Computed values

Task: estimate the DFT-LDA result for a neutral Ga-on-As antisite (site 3 of 3) in In3GaP2As2 (space group P-4m2) (32-atom cell).
Answer: largest spin moment on one atom 0.000 μB

Q: What does TASK give for a neutral rubidium vacancy in trigonal H₆MnNaRb₂ (space group #164) (60-atom simulation cell) (remark: doubtful: differences from other cells or methods may come from unequal k-meshes, smearings or other settings)?
A: The largest spin moment on one atom is 3.725 μB.

Q: What does hybrid DFT (HSE06) give for the (100) surface plane of tetragonal AlMn₂Si (space group #139) (t_film = 3.7 Å)?
A: The largest spin moment on one atom is 3.960 μB.

Task: estimate the PBEsol+SOC result for hexagonal Ho₂O₃ (remark: not the ground state).
Answer: largest spin moment on one atom 3.724 μB and largest orbital moment on one atom, in size 3.295 μB